Simulation summary

Formula, Space group, Case, Method, Remark, Total reaction energy per atom removed [eV]
bulk solid LaCl₃, P63/m, etch reaction LaCl3(s) + 2 PEt3(g) → LaCl3(PEt3)2(g), rev-vdW-DF2//r²SCAN+rVV10, only r2SCAN+rVV10 has a lab check's verdict, 0.98